| Crystal | Case | Theory | Remark | Result |
|---|---|---|---|---|
| a-InGaZnO<sub>4</sub> obtained at a quenching rate of 270 K ps⁻¹ | Zn atom (bonded to 5 O; 2.62 Å from the defect) at interstitial H (charge +1; as a hydroxyl; nearest metals Ga at 2.3 Å, In at 2.5 Å, Ga at 2.5 Å, Zn at 2.6 Å and Ga at 2.7 Å) | HSE06 on r2SCAN geometries | such values missed their lab check; a learned potential made the glass | QCC C_Q for Zn-67 20.7 MHz |
| amorphous SiO<sub>2</sub> with a surface Si-CH<sub>3</sub> density of 4.1 nm⁻² | etch step (*O)2Si(CH3)2 + HCl(g) → (*O)2SiCl(CH3) + CH4(g) (HCl replacing CH3), at the Si atom initially bonded to two O (1.64, 1.65 Å) and two C (1.84, 1.85 Å), 1.84 Å bond cleaved, 1.45 nm² surface cell | r2SCAN+rVV10 | not checked against measurements; may include the release of crowding strain; one patch of a glass that a learned potential made; one site of one small amorphous model | net energy change from isolated reactants to isolated products -1.31 eV; final-state energy relative to the separated reactants (products still adsorbed) -1.52 eV; E<sub>des</sub> of the gaseous product 0.20 eV |